Computed values

## NbTi2Si6 (C222)
DFT-PBE results
electronic density of states near the Fermi level (within about 0.2 eV): 0.309 states/eV per atom

## Re2S3Se (P3m1)
DFT (LDA) results
electronic density of states near the Fermi level (within about 0.2 eV): 0.781 states/eV per atom

## PdCo6 (C2/m), -2% biaxial strain in the (100) plane
DFT-PBE results
electronic density of states near the Fermi level (within about 0.2 eV): 1.036 states/eV per atom
spin polarisation near the Fermi level: -71.03 %
highest spin magnetic moment among all atomic sites: 1.747 μ_B

## ordered Ta0.4Nb0.6N (P-6m2), -2.25% biaxial strain in the (0001) plane, other dimensions held
DFT-PBEsol results
remark: doubtful
electronic density of states near the Fermi level (within about 0.2 eV): 0.069 states/eV per atom

## cubic vanadium(II) oxide
DFT (LDA) results
remark: not the ground state; doubtful
electronic density of states near the Fermi level (within about 0.2 eV): 1.098 states/eV per atom
mean Fermi velocity ⟨vF⟩: 4.677 10⁵ m/s

## 1T-titanium(IV) selenide (P-3m1)
r2SCAN+rVV10 results
electronic density of states near the Fermi level (within about 0.2 eV): 0.196 states/eV per atom
mean Fermi velocity ⟨vF⟩: 3.397 10⁵ m/s

## ordered SnS0.5Se1.5 (P3m1), on the lattice of W2SSe3
DFT (LDA) results
electronic density of states near the Fermi level (within about 0.2 eV): 0.516 states/eV per atom

## Pt2GeSi (P21/m)
optB86b-vdW results
electronic density of states near the Fermi level (within about 0.2 eV): 0.256 states/eV per atom

## PdC (palladium monocarbide) (Fm-3m)
DFT-PBE results
electronic density of states near the Fermi level (within about 0.2 eV): 0.579 states/eV per atom
mean Fermi velocity ⟨vF⟩: 5.855 10⁵ m/s

## Sn2NbS5Se (P3m1)
DFT (LDA) results
electronic density of states near the Fermi level (within about 0.2 eV): 0.293 states/eV per atom

## HfSi3C2Ge2 (P3m1)
SCAN results
electronic density of states near the Fermi level (within about 0.2 eV): 0.255 states/eV per atom

## MoAs (P63/mmc)
PBEsol+SOC results
electronic density of states near the Fermi level (within about 0.2 eV): 0.495 states/eV per atom
mean Fermi velocity ⟨vF⟩: 5.321 10⁵ m/s